Calculated properties

| formula | system | theory | remark | domain wall width 2ξ from a tanh fit [Å] |
|---|---|---|---|---|
| (110)-oriented 180° domain wall in tetragonal BaTiO₃ | -1% epitaxial strain, polar axis along the film normal | DFT-PBEsol | the same calculation in r2SCAN+rVV10 missed its lab check | 3.2 |
| (110)-oriented 180° domain wall in tetragonal KNbO₃ | -2% epitaxial strain, polar axis along the film normal | r²SCAN+rVV10 | this method missed its lab check | 2.9 |